Computed values

half-Heusler NbRuSb (100) / r2SCAN+rVV10 / surface formation energy: 2.47 J/m²
huntite-type DyAl3(BO3)4 (11-23) / DFT (r2SCAN) / surface formation energy: 1.34 J/m²
Pb3TiO5 (101) [P21] / DFT (r2SCAN) / surface formation energy: 0.30 J/m²
Ca2HgCdS4 (001) [I-42m] / r2SCAN+rVV10 / surface formation energy: 0.67 J/m²
Ti8O13 (10-11) [R-3] / DFT (r2SCAN) / surface formation energy: 0.95 J/m²
KInTe2 (301) [I4/mcm] / r2SCAN+rVV10 / surface formation energy: 0.38 J/m²
MgMnSiO4 olivine (100) / r2SCAN+U / surface formation energy: 0.92 J/m²
Ba4O3 [R-3m], (01-18) surface / r2SCAN+rVV10 / surface formation energy: 0.43 J/m²
HfFeAl (101) [Cmcm] / DFT (r2SCAN) / surface formation energy: 2.22 J/m²
Ni5ZnAl2 [Pbam], (010) surface, no spin / r2SCAN+rVV10 / surface formation energy: 2.53 J/m²
As2Se2S [C2/m], (102) surface / r2SCAN+rVV10 / surface formation energy: 0.25 J/m²
ZnAl4As4Se (11-20) [R3m] / DFT (r2SCAN) / surface formation energy: 0.77 J/m²